Relaxed structures from a DFT study of an adlayer of CH3CH(CH2)CH3 on Al/Cu-terminated η2-CuAl(001) (axes b < c < a)

They can include metastable forms and reference structures, such as a clean host or a free molecule. Learned potentials proposed many of the starting structures, and made any amorphous part.

A slab (Al60C32Cu55H72), relaxed in rev-vdW-DF2 with the first 80 atoms held:
219
Lattice="11.861 0 0 -5.7262 10.3872 0 0 0 30" pbc="T T F"
Al 3.222 1.439 6
Cu 5.719 1.651 6.026
Al -0.295 3.516 6
Cu 2.202 3.728 6.026
Al 8.048 5.594 6
Cu -1.315 5.806 6.026
Al 4.531 7.671 6
Cu 7.028 7.883 6.026
Al 1.013 9.749 6
Cu 3.511 9.961 6.026
Al 8.217 1.863 6.053
Al 4.699 3.94 6.053
Al 1.182 6.018 6.053
Al -2.335 8.095 6.053
Al 6.008 10.173 6.053
Cu 1.074 1.818 7.314
Cu 9.417 3.895 7.314
Cu 5.9 5.973 7.314
Cu 2.382 8.05 7.314
Cu -1.135 10.128 7.314
Cu 10.333 1.429 7.399
Cu 6.815 3.507 7.399
Cu 3.298 5.584 7.399
Cu -0.219 7.662 7.399
Cu -3.737 9.739 7.399
Al 5.745 1.694 8.638
Al 2.228 3.772 8.638
Al -1.29 5.849 8.638
Al 7.054 7.926 8.638
Al 3.536 10.004 8.638
Al 2.954 0.985 8.86
Al -0.563 3.063 8.86
Al 7.78 5.14 8.86
Al 4.263 7.217 8.86
Al 0.745 9.295 8.86
Al 0.163 0.276 9.083
Al 8.507 2.353 9.083
Al 4.989 4.431 9.083
Al 1.472 6.508 9.083
Al -2.046 8.586 9.083
Cu 7.436 0.541 10.321
Cu 3.919 2.618 10.321
Cu 0.401 4.696 10.321
Cu -3.116 6.773 10.321
Cu 5.227 8.851 10.321
Cu 4.834 0.152 10.406
Cu 1.317 2.229 10.406
Cu -2.201 4.307 10.406
Cu 6.143 6.384 10.406
Cu 2.625 8.462 10.406
Al 9.552 0.107 11.668
Cu 0.189 0.319 11.694
Al 2.686 0.531 11.72
Al 6.035 2.185 11.668
Cu 8.532 2.397 11.694
Al -0.832 2.608 11.72
Al 2.517 4.262 11.668
Cu 5.015 4.474 11.694
Al 7.512 4.686 11.72
Al -1 6.34 11.668
Cu 1.497 6.551 11.694
Al 3.995 6.763 11.72
Al -4.518 8.417 11.668
Cu -2.02 8.629 11.694
Al 0.477 8.841 11.72
Cu 7.404 0.486 12.982
Cu 3.886 2.564 12.982
Cu 0.369 4.641 12.982
Cu -3.148 6.718 12.982
Cu 5.195 8.796 12.982
Cu 4.802 0.097 13.067
Cu 1.284 2.175 13.067
Cu -2.233 4.252 13.067
Cu 6.111 6.33 13.067
Cu 2.593 8.407 13.067
Al 0.214 0.362 14.305
Al 8.557 2.44 14.305
Al 5.04 4.517 14.305
Al 1.523 6.595 14.305
Al -1.995 8.672 14.305
Al 5.784 1.73 14.634
Al 2.258 3.767 14.606
Al -1.357 5.862 14.625
Al 0.772 9.331 14.624
Al 3.562 10.062 14.635
Al 2.961 0.972 14.657
Al -0.557 3.029 14.677
Al 7.737 5.139 14.654
Al 4.267 7.254 14.67
Al 7.035 7.936 14.663
Cu -0.281 7.563 15.902
Cu 0.624 5.11 16.003
Cu 3.299 5.41 16.01
Cu 6.792 3.362 16.127
Cu -3.925 9.655 16.12
Cu 10.238 1.29 16.189
Cu 4.198 3.07 16.173
Cu -2.899 7.314 16.202
Cu 5.488 9.299 16.221
Cu 7.74 1.066 16.278
Al 2.052 7.34 16.854
Al -1.588 9.525 16.863
Cu 0.857 9.498 17.044
Cu 2.847 1.276 17.066
Cu -0.649 3.298 17.107
Cu 8.017 5.271 17.062
Cu 4.55 7.247 17.097
Al 1.885 3.51 17.51
Al -1.415 5.659 17.517
Al 5.519 1.475 17.633
Al 5.453 4.962 17.586
Al 3.392 9.711 17.607
Al 0.39 0.829 17.804
Al 6.922 7.611 17.904
Al 8.81 3.008 17.999
H -0.456 7.703 18.609
H 1.981 5.55 18.978
C -0.693 6.725 19.041
H 1.086 8.986 19.005
H 3.219 0.129 19.076
H 3.329 4.439 19.189
C 2.233 4.501 19.212
H 0.275 6.261 19.264
H 6.605 3.764 19.498
H -0.269 3.941 19.534
C 6.005 4.679 19.511
H -3.331 6.044 19.451
H 4.081 8.327 19.523
H 1.743 1.421 19.625
C 5.7 1.379 19.637
H 6.742 5.497 19.601
C 3.696 9.358 19.571
H 6.373 0.513 19.714
H 0.201 2.197 19.692
H 3.687 6.199 19.721
H -3.8 8.834 19.707
H 6.359 9.117 19.717
C 0.67 1.215 19.797
C 7.102 8.316 19.846
H 4.554 9.987 19.842
H 8.847 1.436 19.936
H 1.665 7.58 19.921
H -1.314 9.47 19.875
H 6.28 2.229 20.003
C 9.045 2.515 20.011
H 10.141 2.567 20.018
C 1.38 8.638 20.018
C -2.004 10.31 20.038
H -2.235 4.824 20.088
H -2.107 7.825 20.131
C -2.64 5.82 20.279
C -1.564 6.888 20.287
H 5.192 6.894 20.267
C 4.496 1.117 20.544
H 3.839 2.007 20.517
C 0.156 4.121 20.537
C 4.416 6.179 20.535
H 7.937 0.104 20.591
H 4.288 4.022 20.612
C 1.668 4.065 20.558
H 0.491 8.707 20.647
C 2.526 9.444 20.558
H 1.982 3.026 20.685
C 5.053 4.808 20.695
H -0.182 5.103 20.845
H -2.773 10.001 20.752
H 7.648 3.727 21.128
H -0.264 3.404 21.243
H 8.639 5.783 21.201
C 0.537 0.741 21.268
H 7.008 6.675 21.253
C 7.018 7.765 21.326
H -4.928 10.07 21.276
H 10.223 0.409 21.367
C 8.455 3.034 21.386
H 3.922 6.529 21.441
H 4.944 8.492 21.518
H 0.237 6.728 21.589
C -0.811 7.028 21.648
H 7.113 1.329 21.689
H 2.016 5.885 21.746
H -2.7 8.036 21.836
C 11.026 0.904 21.901
H 2.501 1.564 21.918
C 2.077 4.795 21.854
C 4.848 0.819 22.017
H 10.775 1.961 21.971
H -1.76 4.441 22.04
H -0.807 8.069 22.007
C 2.677 9.013 22.035
H 5.625 0.042 22.078
C 5.652 4.626 22.102
H 2.829 7.929 22.128
C 5.774 8.173 22.14
C 7.849 1.913 22.231
H 3.079 4.535 22.205
C 1.484 1.419 22.281
H 5.914 3.58 22.287
H 6.552 5.232 22.275
C -3.683 8.126 22.269
C 9.327 3.788 22.43
H -1.283 6.432 22.441
H 3.973 0.43 22.555
H 8.63 1.237 22.597
H 5.204 1.7 22.561
H 1.097 2.395 22.603
H -3.779 9.153 22.646
H 1.736 9.249 22.558
H 3.483 9.515 22.578
H 1.374 4.516 22.655
H 5.432 7.337 22.767
H 6.011 8.995 22.826
H 11.04 0.519 22.933
H 4.916 4.918 22.869
H 8.65 4.412 23.039
H 7.358 2.337 23.122
H 9.802 3.089 23.134
H 1.537 0.796 23.19
H -3.726 7.465 23.154

A slab (Al60C32Cu55H72), relaxed in rev-vdW-DF2 with the first 80 atoms held:
219
Lattice="11.861 0 0 -5.7262 10.3872 0 0 0 30" pbc="T T F"
Al 3.222 1.439 6
Cu 5.719 1.651 6.026
Al -0.295 3.516 6
Cu 2.202 3.728 6.026
Al 8.048 5.594 6
Cu -1.315 5.806 6.026
Al 4.531 7.671 6
Cu 7.028 7.883 6.026
Al 1.013 9.749 6
Cu 3.511 9.961 6.026
Al 8.217 1.863 6.053
Al 4.699 3.94 6.053
Al 1.182 6.018 6.053
Al -2.335 8.095 6.053
Al 6.008 10.173 6.053
Cu 1.074 1.818 7.314
Cu 9.417 3.895 7.314
Cu 5.9 5.973 7.314
Cu 2.382 8.05 7.314
Cu -1.135 10.128 7.314
Cu 10.333 1.429 7.399
Cu 6.815 3.507 7.399
Cu 3.298 5.584 7.399
Cu -0.219 7.662 7.399
Cu -3.737 9.739 7.399
Al 5.745 1.694 8.638
Al 2.228 3.772 8.638
Al -1.29 5.849 8.638
Al 7.054 7.926 8.638
Al 3.536 10.004 8.638
Al 2.954 0.985 8.86
Al -0.563 3.063 8.86
Al 7.78 5.14 8.86
Al 4.263 7.217 8.86
Al 0.745 9.295 8.86
Al 0.163 0.276 9.083
Al 8.507 2.353 9.083
Al 4.989 4.431 9.083
Al 1.472 6.508 9.083
Al -2.046 8.586 9.083
Cu 7.436 0.541 10.321
Cu 3.919 2.618 10.321
Cu 0.401 4.696 10.321
Cu -3.116 6.773 10.321
Cu 5.227 8.851 10.321
Cu 4.834 0.152 10.406
Cu 1.317 2.229 10.406
Cu -2.201 4.307 10.406
Cu 6.143 6.384 10.406
Cu 2.625 8.462 10.406
Al 9.552 0.107 11.668
Cu 0.189 0.319 11.694
Al 2.686 0.531 11.72
Al 6.035 2.185 11.668
Cu 8.532 2.397 11.694
Al -0.832 2.608 11.72
Al 2.517 4.262 11.668
Cu 5.015 4.474 11.694
Al 7.512 4.686 11.72
Al -1 6.34 11.668
Cu 1.497 6.551 11.694
Al 3.995 6.763 11.72
Al -4.518 8.417 11.668
Cu -2.02 8.629 11.694
Al 0.477 8.841 11.72
Cu 7.404 0.486 12.982
Cu 3.886 2.564 12.982
Cu 0.369 4.641 12.982
Cu -3.148 6.718 12.982
Cu 5.195 8.796 12.982
Cu 4.802 0.097 13.067
Cu 1.284 2.175 13.067
Cu -2.233 4.252 13.067
Cu 6.111 6.33 13.067
Cu 2.593 8.407 13.067
Al 0.214 0.362 14.305
Al 8.557 2.44 14.305
Al 5.04 4.517 14.305
Al 1.523 6.595 14.305
Al -1.995 8.672 14.305
Al 5.784 1.729 14.634
Al 2.258 3.767 14.608
Al -1.356 5.861 14.626
Al 0.772 9.33 14.624
Al 3.563 10.062 14.634
Al 2.961 0.972 14.657
Al -0.556 3.029 14.677
Al 7.737 5.139 14.652
Al 4.267 7.254 14.67
Al 7.036 7.935 14.663
Cu -0.279 7.562 15.902
Cu 0.628 5.11 16.005
Cu 3.3 5.409 16.012
Cu 6.794 3.36 16.123
Cu -3.922 9.654 16.119
Cu 10.24 1.29 16.188
Cu 4.2 3.07 16.173
Cu -2.895 7.313 16.204
Cu 5.491 9.298 16.221
Cu 7.742 1.066 16.28
Al 2.055 7.339 16.854
Al -1.586 9.523 16.864
Cu 0.858 9.498 17.044
Cu 2.849 1.275 17.066
Cu -0.645 3.297 17.107
Cu 8.029 5.265 17.059
Cu 4.555 7.245 17.096
Al 1.888 3.51 17.514
Al -1.409 5.658 17.52
Al 5.518 1.474 17.635
Al 5.463 4.96 17.581
Al 3.395 9.711 17.602
Al 0.393 0.829 17.804
Al 6.932 7.606 17.902
Al 8.814 2.999 17.997
H -0.438 7.695 18.613
H 1.994 5.542 18.992
C -0.682 6.718 19.045
H 1.075 9.02 19.005
H 3.222 0.11 19.084
H 3.339 4.426 19.194
C 2.244 4.491 19.221
H 0.283 6.247 19.267
H 6.641 3.782 19.494
C 6.026 4.689 19.505
H -3.316 6.033 19.466
H 4.072 8.316 19.514
H 1.752 1.404 19.627
C 5.694 1.394 19.641
H -0.258 3.945 19.551
H 6.75 5.518 19.591
C 3.699 9.351 19.565
H 6.389 0.548 19.729
H 0.216 2.195 19.695
H 3.704 6.191 19.707
H -3.797 8.835 19.705
H 6.358 9.105 19.714
C 0.677 1.208 19.797
C 7.109 8.312 19.844
H 4.564 9.969 19.836
H 8.883 1.433 19.941
H 1.653 7.598 19.898
H -1.294 9.466 19.873
H 6.249 2.263 20.002
C 9.057 2.516 20.011
H 10.151 2.592 20.013
C 1.375 8.657 20.01
C -1.994 10.297 20.042
H -2.214 4.82 20.105
H -2.093 7.822 20.137
C -2.622 5.816 20.294
C -1.548 6.886 20.293
H 5.199 6.897 20.264
C 4.492 1.114 20.546
H 3.824 1.994 20.517
C 4.426 6.176 20.527
H 7.954 0.111 20.591
H 4.313 4.018 20.604
C 0.171 4.118 20.553
C 1.683 4.053 20.567
H 0.492 8.724 20.647
C 2.531 9.447 20.552
H 1.992 3.013 20.69
C 5.073 4.809 20.689
H -2.753 9.976 20.76
H -0.159 5.1 20.869
H 7.662 3.73 21.128
H 8.66 5.782 21.217
H 7.015 6.669 21.249
C 0.537 0.732 21.267
H -0.25 3.399 21.257
C 7.026 7.758 21.323
H -4.928 10.061 21.272
H 10.223 0.399 21.357
C 8.463 3.031 21.386
H 3.923 6.522 21.429
H 4.953 8.49 21.513
H 0.263 6.744 21.584
H 7.108 1.335 21.674
C -0.789 7.03 21.651
H 2.034 5.867 21.765
H -2.692 8.004 21.849
C 11.025 0.895 21.894
H 2.499 1.551 21.928
C 2.101 4.776 21.864
C 4.847 0.824 22.02
H 10.773 1.952 21.961
H -0.797 8.069 22.015
C 2.68 9.005 22.027
H 5.63 0.053 22.084
H -1.748 4.426 22.057
C 5.67 4.631 22.098
H 2.825 7.92 22.112
C 5.781 8.167 22.136
C 7.847 1.91 22.222
H 3.106 4.517 22.206
C 1.48 1.406 22.286
H 5.925 3.584 22.288
H 6.573 5.231 22.27
C -3.678 8.117 22.271
C 9.334 3.774 22.439
H -1.248 6.422 22.444
H 3.975 0.431 22.559
H 8.622 1.225 22.585
H 5.197 1.71 22.56
H 1.093 2.381 22.608
H -3.763 9.151 22.632
H 1.74 9.243 22.552
H 3.488 9.5 22.572
H 1.405 4.489 22.67
H 5.435 7.33 22.76
H 6.018 8.986 22.824
H 11.034 0.511 22.926
H 4.936 4.931 22.863
H 8.657 4.397 23.049
H 7.357 2.33 23.114
H 9.803 3.069 23.141
H 1.529 0.78 23.193
H -3.739 7.47 23.164

A slab (Al60C40Cu55H90), relaxed in rev-vdW-DF2 with the first 80 atoms held:
245
Lattice="11.861 0 0 -5.7262 10.3872 0 0 0 30" pbc="T T T"
Al 3.222 1.439 6
Cu 5.719 1.651 6.026
Al -0.295 3.516 6
Cu 2.202 3.728 6.026
Al 8.048 5.594 6
Cu -1.315 5.806 6.026
Al 4.531 7.671 6
Cu 7.028 7.883 6.026
Al 1.013 9.749 6
Cu 3.511 9.961 6.026
Al 8.217 1.863 6.053
Al 4.699 3.94 6.053
Al 1.182 6.018 6.053
Al -2.335 8.095 6.053
Al 6.008 10.173 6.053
Cu 1.074 1.818 7.314
Cu 9.417 3.895 7.314
Cu 5.9 5.973 7.314
Cu 2.382 8.05 7.314
Cu -1.135 10.128 7.314
Cu 10.333 1.429 7.399
Cu 6.815 3.507 7.399
Cu 3.298 5.584 7.399
Cu -0.219 7.662 7.399
Cu -3.737 9.739 7.399
Al 5.745 1.694 8.638
Al 2.228 3.772 8.638
Al -1.29 5.849 8.638
Al 7.054 7.926 8.638
Al 3.536 10.004 8.638
Al 2.954 0.985 8.86
Al -0.563 3.063 8.86
Al 7.78 5.14 8.86
Al 4.263 7.217 8.86
Al 0.745 9.295 8.86
Al 0.163 0.276 9.083
Al 8.507 2.353 9.083
Al 4.989 4.431 9.083
Al 1.472 6.508 9.083
Al -2.046 8.586 9.083
Cu 7.436 0.541 10.321
Cu 3.919 2.618 10.321
Cu 0.401 4.696 10.321
Cu -3.116 6.773 10.321
Cu 5.227 8.851 10.321
Cu 4.834 0.152 10.406
Cu 1.317 2.229 10.406
Cu -2.201 4.307 10.406
Cu 6.143 6.384 10.406
Cu 2.625 8.462 10.406
Al 9.552 0.107 11.668
Cu 0.189 0.319 11.694
Al 2.686 0.531 11.72
Al 6.035 2.185 11.668
Cu 8.532 2.397 11.694
Al -0.832 2.608 11.72
Al 2.517 4.262 11.668
Cu 5.015 4.474 11.694
Al 7.512 4.686 11.72
Al -1 6.34 11.668
Cu 1.497 6.551 11.694
Al 3.995 6.763 11.72
Al -4.518 8.417 11.668
Cu -2.02 8.629 11.694
Al 0.477 8.841 11.72
Cu 7.404 0.486 12.982
Cu 3.886 2.564 12.982
Cu 0.369 4.641 12.982
Cu -3.148 6.718 12.982
Cu 5.195 8.796 12.982
Cu 4.802 0.097 13.067
Cu 1.284 2.175 13.067
Cu -2.233 4.252 13.067
Cu 6.111 6.33 13.067
Cu 2.593 8.407 13.067
Al 0.214 0.362 14.305
Al 8.557 2.44 14.305
Al 5.04 4.517 14.305
Al 1.523 6.595 14.305
Al -1.995 8.672 14.305
H 0.817 8.865 0.002
H 0.121 5.151 0.12
C -0.005 6.236 0.253
H -1.051 6.417 0.549
H 0.639 6.553 1.088
Al 5.742 1.766 14.61
Al 2.258 3.8 14.644
Al 7.79 5.15 14.643
Al -1.232 5.881 14.571
Al 7.1 8.009 14.569
Al 3.556 10.012 14.599
Al 2.983 1.023 14.68
Al 0.735 9.35 14.698
Al -0.608 3.18 14.764
Al 4.465 7.17 14.857
Cu 10.321 1.305 15.959
Cu 6.702 3.426 16.033
Cu 2.571 8.126 16.012
Cu 5.428 9.187 16.036
Cu -3.888 9.729 16.037
Cu 7.711 0.951 16.086
Cu -2.845 7.244 16.06
Cu -0.28 7.482 16.077
Cu 1.02 1.967 16.15
Cu 3.173 5.518 16.162
Cu 4.21 3.197 16.317
Cu 0.6 4.878 16.251
Al 9.026 3.213 16.882
Cu 7.777 5.386 17.071
Al -1.649 9.357 17.064
Cu 3.131 1.212 17.154
Cu 0.8 9.421 17.158
Al -1.529 5.598 17.485
Al 7.016 7.719 17.487
Al 5.657 1.467 17.572
Al 5.339 5.194 17.606
Al 1.436 6.697 17.728
Al 2.165 3.603 17.914
H 5.157 9.954 18.341
H 1.372 0.218 19.086
H 9.929 2.929 19.054
H 2.976 8.951 19.238
H 1.239 9.348 19.232
C -4.553 8.48 19.319
H 7.372 1.035 19.376
C 6.497 1.7 19.39
H 6.926 2.718 19.404
H -3.452 8.376 19.428
C 5.426 10.196 19.389
C -1.616 5.696 19.473
H 2.994 6.418 19.508
H 10.912 0.871 19.551
H 5.429 3.827 19.557
C 5.055 4.864 19.573
C 1.917 6.613 19.647
H 8.318 4.756 19.727
H -1.963 6.727 19.678
C -4.97 9.903 19.686
H 3.827 0.556 19.796
H 2.625 2.131 19.811
H 0.927 2.535 19.826
H 3.978 4.761 19.769
C 1.934 2.992 19.885
H -0.601 5.634 19.886
C 2.098 9.072 19.888
H 6.878 7.773 20.041
H 4.777 9.605 20.05
C 9.799 3.26 20.106
H 1.5 5.687 20.056
H -0.596 9.793 20.117
C -2.538 4.707 20.201
H 4.697 7.504 20.332
H 6.746 5.905 20.424
C 4.641 0.31 20.498
C 5.631 1.469 20.639
H 9.09 2.565 20.579
H -1.083 3.127 20.583
C 1.778 7.781 20.621
H 2.281 9.921 20.559
C 5.731 5.607 20.741
H -0.412 7.857 20.702
H 5.031 2.384 20.756
H 2.805 4.511 21.2
C 4.961 6.848 21.174
C -4.712 10.156 21.175
C 2.131 3.644 21.292
H 0.241 4.776 21.269
H 2.558 7.67 21.397
C 0.452 7.804 21.379
H -3.658 9.993 21.441
H 4.183 0.053 21.466
H 0.736 0.793 21.455
C -2.681 5.118 21.669
H 4.029 6.532 21.668
H 6.509 3.844 21.777
H -3.168 6.102 21.759
H 6.541 9.47 21.785
C 6.455 1.303 21.924
C 0.833 4.137 21.93
H 5.534 7.436 21.91
H 6.888 0.298 22.004
H 7.289 2.018 21.976
H 3.728 2.293 22
C 5.884 4.719 21.981
H 0.341 6.892 21.982
H -1.692 5.197 22.145
H 0.398 8.66 22.067
H 0.2 3.284 22.226
H 8.591 4.39 22.246
H 10.038 0.397 22.325
C 2.77 2.703 22.327
H 4.901 4.363 22.326
H 2.104 1.861 22.562
H 5.826 1.455 22.818
H 1.052 4.711 22.846
H 6.346 5.281 22.809
H 9.252 1.703 23.249
H -3.887 7.733 23.244
C 10.052 0.944 23.281
H 2.945 3.253 23.266
H 2.808 9.083 23.333
H 11.015 1.477 23.354
H -1.357 7.601 23.805
H -2.748 5.525 24.246
C -4.07 8.044 24.287
H -4.053 9.146 24.31
C 2.822 9.573 24.335
H 1.955 10.262 24.315
C 9.842 0.006 24.476
H 4.975 9.694 24.51
H 6.777 7.713 24.568
C -1.589 7.935 24.836
H -1.57 9.044 24.774
C -3.072 5.923 25.218
C -3.002 7.455 25.218
H 7.766 5.56 25.402
H 4.565 6.629 25.445
Al 2.426 8.056 25.566
C 9.838 0.824 25.769
H 8.99 1.53 25.771
H 10.762 1.415 25.877
H -2.423 5.489 25.994
Al -0.104 7.431 26.064
H -3.228 7.804 26.243
C 3.949 6.995 26.292
H 9.745 0.188 26.661
H 3.554 6.086 26.786
H 5.333 8.589 26.762
H 6.574 6.428 27.04
C 4.851 7.747 27.294
H -0.445 5.442 27.641
C -0.545 6.538 27.78
C 5.961 6.849 27.848
H -1.613 6.703 28.027
H 3.226 8.999 28.102
H 0.477 9.069 28.269
H 5.526 6.008 28.412
H 6.627 7.401 28.53
C 4.03 8.326 28.452
H 1.383 6.781 28.713
C 0.326 6.992 28.964
H 3.55 7.517 29.026
H 4.657 8.903 29.148
C 0.187 8.502 29.176
H -0.858 8.765 29.407

A slab (Al60C40Cu55H90), relaxed in rev-vdW-DF2 with the first 80 atoms held:
245
Lattice="11.861 0 0 -5.7262 10.3872 0 0 0 30" pbc="T T F"
Al 3.222 1.439 6
Cu 5.719 1.651 6.026
Al -0.295 3.516 6
Cu 2.202 3.728 6.026
Al 8.048 5.594 6
Cu -1.315 5.806 6.026
Al 4.531 7.671 6
Cu 7.028 7.883 6.026
Al 1.013 9.749 6
Cu 3.511 9.961 6.026
Al 8.217 1.863 6.053
Al 4.699 3.94 6.053
Al 1.182 6.018 6.053
Al -2.335 8.095 6.053
Al 6.008 10.173 6.053
Cu 1.074 1.818 7.314
Cu 9.417 3.895 7.314
Cu 5.9 5.973 7.314
Cu 2.382 8.05 7.314
Cu -1.135 10.128 7.314
Cu 10.333 1.429 7.399
Cu 6.815 3.507 7.399
Cu 3.298 5.584 7.399
Cu -0.219 7.662 7.399
Cu -3.737 9.739 7.399
Al 5.745 1.694 8.638
Al 2.228 3.772 8.638
Al -1.29 5.849 8.638
Al 7.054 7.926 8.638
Al 3.536 10.004 8.638
Al 2.954 0.985 8.86
Al -0.563 3.063 8.86
Al 7.78 5.14 8.86
Al 4.263 7.217 8.86
Al 0.745 9.295 8.86
Al 0.163 0.276 9.083
Al 8.507 2.353 9.083
Al 4.989 4.431 9.083
Al 1.472 6.508 9.083
Al -2.046 8.586 9.083
Cu 7.436 0.541 10.321
Cu 3.919 2.618 10.321
Cu 0.401 4.696 10.321
Cu -3.116 6.773 10.321
Cu 5.227 8.851 10.321
Cu 4.834 0.152 10.406
Cu 1.317 2.229 10.406
Cu -2.201 4.307 10.406
Cu 6.143 6.384 10.406
Cu 2.625 8.462 10.406
Al 9.552 0.107 11.668
Cu 0.189 0.319 11.694
Al 2.686 0.531 11.72
Al 6.035 2.185 11.668
Cu 8.532 2.397 11.694
Al -0.832 2.608 11.72
Al 2.517 4.262 11.668
Cu 5.015 4.474 11.694
Al 7.512 4.686 11.72
Al -1 6.34 11.668
Cu 1.497 6.551 11.694
Al 3.995 6.763 11.72
Al -4.518 8.417 11.668
Cu -2.02 8.629 11.694
Al 0.477 8.841 11.72
Cu 7.404 0.486 12.982
Cu 3.886 2.564 12.982
Cu 0.369 4.641 12.982
Cu -3.148 6.718 12.982
Cu 5.195 8.796 12.982
Cu 4.802 0.097 13.067
Cu 1.284 2.175 13.067
Cu -2.233 4.252 13.067
Cu 6.111 6.33 13.067
Cu 2.593 8.407 13.067
Al 0.214 0.362 14.305
Al 8.557 2.44 14.305
Al 5.04 4.517 14.305
Al 1.523 6.595 14.305
Al -1.995 8.672 14.305
Al -0.525 3.075 14.618
Al 7.749 5.214 14.647
Al -1.286 5.939 14.561
Al 2.939 0.994 14.724
Al 5.762 1.636 14.657
Al 2.172 3.666 14.716
Al 4.27 7.302 14.737
Al 7.068 7.884 14.677
Al 3.512 9.988 14.676
Al 0.782 9.311 14.789
Cu 3.237 5.434 15.849
Cu 6.819 3.425 15.932
Cu 9.487 4.115 15.918
Cu 0.546 5.046 15.89
Cu 5.463 9.206 15.949
Cu 4.158 2.946 16.023
Cu -0.316 7.557 16.033
Cu -3.742 9.533 16.052
Cu 7.715 0.906 16.167
Cu -2.956 6.983 16.171
Al 10.224 1.385 16.375
Al 5.899 5.875 16.549
Cu 3.758 0.604 16.992
H 0.272 2.699 17.268
Cu 0.359 9.676 17.253
H 3.145 6.918 17.438
Al 5.832 1.845 17.599
C -0.53 2.199 17.839
Al -1.858 8.588 17.798
H -1.546 4.986 17.883
H 0.206 4.809 18.193
H -0.039 1.319 18.268
H 5.066 9.467 18.28
H 2.191 3.228 18.42
H 2.788 5.449 18.421
H 8.694 3.246 18.549
C 5.531 5.657 18.5
C 3.13 6.497 18.466
C -0.802 4.617 18.615
H 5.198 4.602 18.571
C -1.02 3.148 18.949
H 4.87 7.619 18.918
H 3.04 1.804 19.05
H 6.501 5.714 19.032
H 2.354 7.078 18.996
C 4.509 6.607 19.114
H -4.655 10.312 19.099
Cu 4.712 0.137 19.281
H 10.341 0.455 19.305
C 2.303 2.588 19.312
H 7.093 7.885 19.299
C 5.095 9.858 19.318
Al 7.075 0.297 19.401
C 9.386 2.96 19.359
H 1.353 2.083 19.49
H -0.912 5.264 19.503
H 9.156 1.925 19.66
H -0.404 2.938 19.84
Cu -2.799 7.27 19.773
H 4.48 9.205 19.943
C -5.342 9.895 19.86
Cu 5.927 2.458 20.043
H 1.538 5.157 20.068
H 9.132 3.59 20.236
H 3.707 3.86 20.236
C 7.01 8.498 20.223
C 2.752 3.376 20.527
C 4.415 6.44 20.632
Al -0.966 8.548 20.717
H 2.765 9.053 20.687
H 6.226 8.006 20.817
C 1.732 4.454 20.887
H 3.892 5.52 20.903
H 0.107 1.383 20.978
C 2.31 10.005 21.012
C 0.46 0.354 21.117
H 5.422 6.405 21.083
H 1.296 7.322 21.111
H 3.871 7.27 21.112
H 0.775 3.988 21.156
H 1.512 0.434 21.45
H 9.809 0.773 21.477
Al 8.712 5.53 21.552
H -0.101 6.394 21.636
H 1.405 9.699 21.566
Al 4.54 1.2 21.677
C 3.044 2.512 21.749
C 0.37 7.393 21.706
Al -3.437 8.6 21.669
Al 6.361 4.124 21.823
H 2.061 5.031 21.76
H -0.968 2.926 21.907
H 6.017 10.291 21.936
C 8.944 0.347 22.006
H 8.125 2.361 22.021
H 2.116 2.056 22.121
H 3.373 3.171 22.574
H 4.287 8.915 22.629
C 8.193 1.486 22.693
H 7.175 1.176 22.949
H 0.403 2.699 23.029
C -0.669 2.931 22.966
H 4.667 5.38 23.116
H 2.76 6.872 23.118
C 3.75 9.768 23.074
H -0.22 4.988 23.243
C 0.726 7.688 23.177
H 1.122 8.715 23.218
C -2.368 4.792 23.265
H 6.603 8.248 23.388
H 0.032 10.084 23.357
C 4.982 0.462 23.483
H 10.653 2.117 23.468
H 8.768 4.009 23.549
C 5.398 4.652 23.524
C -4.161 8.349 23.523
H 8.688 1.807 23.62
C -0.967 4.272 23.62
C 1.851 6.806 23.735
H -1.339 8.183 23.699
H 2.929 9.364 23.684
H -1.653 10.271 23.726
H 1.622 0.789 23.806
H 4.775 3.804 23.849
H 1.561 5.746 23.793
H -3.808 7.327 23.763
H 4.439 10.284 23.759
H -2.621 5.634 23.944
C -0.482 7.636 24.113
H -0.8 6.606 24.285
H 5.937 2.192 24.393
H 6.746 6.074 24.43
H 0.112 0.113 24.459
C 1.192 0.213 24.638
C 5.338 1.327 24.715
H 3.394 2.36 24.732
C 6.043 5.296 24.768
H 2.116 7.127 24.756
C -3.895 9.219 24.767
H -2.805 9.348 24.879
H 7.522 3.692 25.085
C -0.778 4.128 25.138
H 4.511 6.832 25.073
H -0.241 8.077 25.092
H 7.117 0.166 25.264
C 4.084 1.85 25.421
H 0.237 3.768 25.379
H -1.499 3.396 25.539
H 1.32 0.805 25.556
C 4.966 5.989 25.616
C 6.194 0.551 25.726
C 6.827 4.324 25.655
H -0.937 5.076 25.673
H 3.538 1.01 25.877
H 4.161 5.277 25.863
H 6.376 8.419 26.025
C -4.391 8.538 26.047
H -0.092 10.078 26.129
H 4.338 2.553 26.229
H 6.146 3.659 26.206
H -3.944 7.539 26.172
H 7.418 4.878 26.401
H 6.483 1.189 26.576
H 5.379 6.374 26.561
H -4.135 9.139 26.935
